Computed values

* BiBr3 [P21/c], ε = +1% along [010], all other strain components zero: vdW-DF2 energy relative to the unstrained cell 0.348 meV/atom, uniaxial stress, positive in tension 0.291 GPa
* HfTi2Pt [Ama2]: HSE06 volume 17.1 Å³ per atom
* La4N2O3 [C2/m], biaxial ε_∥ = +1.6%, (001) plane: SevenNet-l3i5 (machine-learned potential) energy relative to the unstrained cell 4.040 meV/atom, mean in-plane stress, positive in tension 2.037 GPa
* SnPb4Se5 [R-3m]: HSE06 theoretical smallest direct gap 0.567 eV
* ScAgCd2 [Fm-3m]: PBEsol theoretical band gap 0.00 eV
* Pb4SnS3Se2 [I4/mmm]: HSE06 formation energy -0.52 eV per atom
* Mg3HgSe2Te2 [Amm2]: r2SCAN volume 30.4 Å³ per atom
* Cs4AuI2Cl [P-1]: HSE06 theoretical smallest direct gap 3.858 eV